{"formula": "4H-SiC", "sg": "P6₃mc, #186", "case": "Mg–C defect pair (Mg(Si)–Cᵢ), 4H polytype, charge -2, on the Si site with 4 C at 1.88 to 1.89 Å and the C site with 4 Si at 1.88 to 1.90 Å, atom: C with 1 C at 1.34 Å, 2 Si at 1.77 to 1.85 Å and 1 Mg at 2.17 Å, part of the defect", "xc": "r2SCAN", "ground-state Bader charge of C [e]": -1.39}
{"formula": "α-cristobalite SiO2(101) with 4.9 single silanols per nm²", "case": "C atom (bonded to 3 H and C; one of 9 alike) of intact adsorbed Al(tBu)3, coverage 0.61 per nm²", "xc": "r2SCAN on r2SCAN+rVV10 geometries", "ground-state Bader charge of C [e]": -0.05, "q_Bader(C) with the core hole (hole charge included) [e]": -1.13, "ΔN_Bader of the adsorbate (core-hole state minus ground state, overestimates charge transfer)": 0.05, "full span of initial-state C 1s XPS shifts within the set of like atoms (highest − lowest) [eV]": 0.42}
{"formula": "clean m-HfO₂(001)", "case": "C atom (in C4F4; bonded to 2 F and C, and to O of the surface) of reacted hexafluorobutadiene (split into C4F4 (on Hf and O) and 2 × F (on Hf)), at a coverage of 0.95/nm²", "xc": "r2SCAN on r2SCAN+rVV10 geometries", "remark": "the surface is metastable, as it has a lower form; other products may be lower; less sure, as electrons probably drifted into a level that the hole pulls down", "q_Bader(C) with the core hole (hole charge included) [e]": 0.59, "ΔN_Bader of the adsorbate (core-hole state minus ground state, overestimates charge transfer)": 0.87}